Calculated properties

## amorphous WO3, one H2 molecule, at one cell's bottleneck, centred 3.05 Å from the nearest atom of the undisturbed glass, closest contact H to O 3.07 Å
r²SCAN+rVV10 results
remark: not checked against measurements; a learned potential made the glass; its cells are open ones, with large voids; a lower path may be missing; the top is approximate, as no saddle converged
overall permeation barrier along the optimal minimum-energy path (MEP) through the glass, referenced to the isolated gas species: -0.06 eV
zero-point energy correction to the permeation barrier: 0.03 eV

## ZnInGaO₄ (#160), rhodium incorporated on the indium sublattice, ordered model, neutral, 1e20 defects/cm³, averaged over directions
PBEsol (partly with r²SCAN force constants) + T-matrix and Boltzmann transport results
remark: the same calculation in r2SCAN missed its lab check; the real, disordered material conducts heat much less well
phonon thermal conductivity at 300 K with the defect's mass mismatch but unchanged force constants: 22.7 W m⁻¹ K⁻¹
phonon thermal conductivity at 300 K with defect-induced force-constant changes but no mass difference: 21.6 W m⁻¹ K⁻¹

## indium gallium oxide (amorphous, 1 In per 5 Ga), Ga atom (bonded to 5 O at 1.86 to 2.06 Å), defect-free, quenched sample 6
r2SCAN results
remark: such values missed their lab check; a learned potential made the glass
⁷¹Ga quadrupole coupling C_Q (eQV_zz/h): 10.4 MHz
EFG asymmetry parameter η: 0.72

## the reaction TiCpCl3* → TiCpCl2* + Cl* on Si/Ti-terminated C54-TiSi2(131) (axes a < b < c)
harmonic transition-state theory on r²SCAN+rVV10//rev-vdW-DF2 results
remark: the same calculation in rev-vdW-DF2 missed its lab check on barriers; the barrier may be too low, as DFT didn't follow the whole path; it probably has a faster way to split
log10 k_fwd (s⁻¹) at 200 °C: 12.3
log10 k_fwd (s⁻¹) at 300 °C: 12.3
log10 k_fwd (s⁻¹) at 400 °C: 12.3
base-10 logarithm of the per-site reverse rate constant in s⁻¹ at 300 °C and unit coverages: -1.7
log10 of the reactive uptake coefficient per gas-surface collision at T = 300 °C: 0.0

## monoclinic ZrO₂, complex of tantalum incorporated on the zirconium sublattice and silicon incorporated on the zirconium sublattice, charge -1, atom: Si with 3 O at 1.74 to 1.79 Å, part of the defect
r²SCAN ΔSCF results
remark: such values missed their lab check; the frozen core may make Si's shifts 10 to 20% too large
ΔE_B(Si 2p) relative to Si_Zr (q = 0): -3.13 eV
Si 2p initial-state CLS vs. Si_Zr (q = 0): -2.48 eV
Si 2p XPS shift due to final-state effects (referenced to silicon substituting for zirconium in the 0 charge state): -0.65 eV

## cubic BAs (#216), molybdenum interstitial, neutral
r2SCAN results
on-site IFC of Mo (isotropic): 26.9 eV/Å²

## O_As point defect close to the Al₂O₃/In₀.₅Ga₀.₅As(001) interface, As-terminated on the In₀.₅Ga₀.₅As side, 7.3 Å into the In0.5Ga0.5As from interface 1, the upper As-terminated (001) face of In0.5Ga0.5As against Al2O3, at a site bonded to 2 Ga + 2 In
HSE06 results
remark: one site in one model; shallow levels aren't counted
q (E_VBM ≤ E_F ≤ E_CBM, In₀.₅Ga₀.₅As): 1 e

## the reaction H2O2* → 2 OH* on Rh(111) precovered with 3.0 PF3 per nm², 1.01 nm² cell
harmonic transition-state theory on rev-vdW-DF2 results
remark: this method missed its lab check on clean surfaces' barriers; any barrier to entering the layer is left out
log₁₀ of the reaction probability per gas-surface collision at 300 °C, without blocking by the layer: 0.0

## Ta (#229), Mn_Ta at a ⟨100⟩-type edge dislocation, Burgers vector ⟨100⟩, line along ⟨011⟩, glide plane (011), one defect per 9.3 Å of line
PBEsol results
nearest-neighbor distance of Mn in the bulk: 2.73 Å
Löwdin charge of Mn in the bulk: 0.34 e

## monoclinic HfO₂, complex of silicon incorporated on the hafnium sublattice and indium incorporated on the hafnium sublattice, charge 0, spin 1/2, about C1 symmetry, nucleus: Si with 5 O at 1.67 to 1.84 Å, part of the defect, 1.73 Å from the atom with the most spin
HSE06 results
remark: a lower, rearranged state exists
N↑ − N↓ in the atom's Voronoi cell: -0.004 electrons
atomic s spin population ρ_s (PAW sphere): -0.002 electrons
PAW-sphere p spin population of the atom: -0.004 electrons
d contribution to the site's PAW-sphere spin magnetisation: 0.001 electrons

## missing In atom near the Al₂O₃/InP(001) interface, In-terminated on the InP side, 1.2 Å into the InP from interface 1, the upper cation-terminated (001) face of InP against Al2O3, at a site bonded to 2 O + 2 P
HSE06 results
remark: one site in one model; a metastable level; the defect moves or rebonds away from this site; a charge may be bound only by the small cell; this method missed its lab check
ε(+3/+2) − E_VBM, InP: 0.72 eV
conduction band minimum of InP minus the (+3/+2) charge transition level: 0.61 eV
Fermi level above the amorphous Al₂O₃ VBM at which charge states +3 and +2 have equal formation energy: 2.44 eV
E_C − E_t (+3/+2, a-Al₂O₃): 3.00 eV

## amorphous mixed oxide of indium, gallium and zinc in the atomic proportions 1:2:1, O atom (neighbours Ga at 1.80 Å (which has 4 O), Zn at 1.96 Å (4 O), In at 2.13 Å (5 O); 3.04 Å from the defect) at interstitial H (charge -1; as H on metal; nearest metals In at 1.7 Å, Ga at 2.5 Å, Ga at 3.1 Å, Ga at 3.1 Å and In at 3.2 Å)
r2SCAN results
remark: such values missed their lab check; a learned potential made the glass; usually not the lowest form at this charge
¹⁷O quadrupole coupling C_Q (eQV_zz/h): -4.00 MHz
EFG asymmetry parameter η: 0.73

## quartz (SiO₂) (#154), complex of a sodium interstitial and germanium incorporated on the silicon sublattice, net spin 1 μB at charge 0 and 0 μB at charge -1, in a metastable form at charge -1
r²SCAN + one-dimensional multiphonon theory with HSE06 coupling results
remark: one charge is never the lowest (negative U); other routes probably dominate; such values missed their lab check badly, and real capture can be far faster
σ_p(T = 300 K) for direct multiphonon capture of a hole at a defect of charge -1: 8.7e-24 cm²

## gallium zinc oxide (amorphous, 2 Ga per 1 Zn), O atom (bonded to 3 Ga at 1.86 to 1.93 Å), defect-free, quenched sample 6
r2SCAN results
remark: such values missed their lab check; a learned potential made the glass
¹⁷O quadrupole coupling C_Q (eQV_zz/h): 5.23 MHz
EFG asymmetry parameter η: 0.16

## O diffusion in fcc Ir along the Σ3 (112) symmetric tilt grain boundary with tilt axis [1-10]
r2SCAN results
remark: this method missed its lab check
segregation energy from the energetically most favorable site in bulk iridium (negative if exothermic): -0.65 eV

## rhombohedral YOF, lithium incorporated on the yttrium sublattice
r²SCAN with HSE06 band edges results
remark: a further charge may be stable
max. stable charge state q: 0.00 e
lowest stable charge state: -2 e